{"compound": "monoclinic hafnium dioxide", "system": "Ru_i migration, singly positive, unpaired electrons: 1", "method": "RPA+ on r2SCAN's orbitals", "remark": "this method missed its lab check", "migration barrier (within the (1 0 0) plane) [eV]": 3.47}
{"compound": "ordered Sr0.25Ca0.75O", "space_group": "#221", "system": "missing Sr atom", "method": "r2SCAN with HSE06 band edges", "remark": "further charges may be stable", "unpaired electrons (charge 0)": 2, "unpaired electrons (charge -1)": 1, "unpaired electrons (charge -2)": 0.00}
{"compound": "SmMg2H7", "space_group": "P41212", "system": "(101) surface, ending in H over 2 H, from the bulk band edges", "method": "DFT-r2SCAN", "remark": "4f levels left out", "ionization energy [eV]": 5.8}
{"compound": "α-stannous oxide", "system": "K incorporated on the Sn sublattice adjacent to K incorporated on the Sn sublattice", "method": "DFT-HSE06", "remark": "shallow levels aren't counted", "only stable charge [e]": -2}
{"compound": "BaV6O11", "space_group": "Cmcm", "method": "r2SCAN+U", "energy of formation [eV/atom]": -2.6}
{"compound": "ordered Hg0.25Cd0.75Se", "space_group": "#215", "system": "Hg antisite on the Cd site, defect formation energy minimized over growth conditions", "method": "r2SCAN+rVV10 with HSE06 band edges", "formation energy with Fermi level in mid gap [eV]": 0.06}
{"compound": "SSc2Se2", "space_group": "#12", "system": "F incorporated on the Se sublattice, defect formation energy minimized over growth conditions", "method": "r2SCAN with HSE06 band edges", "formation energy with Fermi level at valence band top (charge +1) [eV]": -0.26, "formation energy with Fermi level at valence band top (charge 0) [eV]": 1.25}
{"compound": "silicon", "system": "As at a substitutional site adjacent to a vacancy", "method": "DFT-HSE06", "binding energy (positive if they attract) (As_Si(+1) + v_Si(0) → As_Si–v_Si(+1)) [eV]": 0.84, "binding energy (positive if they attract) (As_Si(+1) + v_Si(-1) → As_Si–v_Si(0)) [eV]": 1.37}
{"compound": "LiSe2Tb(10-14) slab", "space_group": "#166", "system": "LiSe2Tb-terminated, with LiSe2Tb beneath", "method": "DFT-r2SCAN", "surface energy [J/m2]": 0.5}
{"compound": "Ge2I2Se", "space_group": "#166", "method": "r2SCAN+rVV10", "calculated least direct gap [eV]": 1.16, "calculated band gap with spin-orbit coupling [eV]": 1.06}
{"compound": "Pr(HPO3)(H2PO2)·2H2O(010) slab", "space_group": "#19", "system": "HO-terminated, with H beneath", "method": "r2SCAN+rVV10", "remark": "4f levels left out", "calculated gap at face [eV]": 5.32}
{"compound": "MgMo0.5Cr0.5O4", "space_group": "#12", "system": "substitutionally disordered alloy", "method": "DFT-HSE06", "calculated band gap [eV]": 4.0}
{"compound": "CrNbSi", "space_group": "#189", "method": "DFT-r2SCAN", "net moment [μB/atom]": 0.7}
{"compound": "AgAs2Tb(411) slab", "space_group": "#62", "system": "As-terminated, with As and Tb2Ag2As2 beneath", "method": "DFT-r2SCAN", "work function [eV]": 4.4}
{"compound": "HfP3Sc2(010) slab", "space_group": "#12", "system": "Sc2P2-terminated, with ScHfP2 beneath and, on the other side, ScHfP2-terminated, with ScHfP2 beneath", "method": "DFT-r2SCAN", "mean surface energy [J/m²]": 1.71, "mean tensile surface stress averaged over directions [N/m]": 1.3}
{"compound": "kyanite (Al2O5Si)", "system": "missing Al atom, 2i site at (0.04, 0.32, 0.3)", "method": "DFT-HSE06", "zero phonon line (electron capture at charge -2) [eV]": 4.94, "relaxation energy (electron capture at charge -2) [eV]": 1.53, "mean phonon energy (electron capture at charge -2) [meV]": 77, "lower bound on the Huang Rhys factor (electron capture at charge -2)": 19.8, "classical barrier to nonradiative capture (electron capture at charge -2) [eV]": 1.90, "emission peak if radiative (electron capture at charge -2) [eV]": 3.41}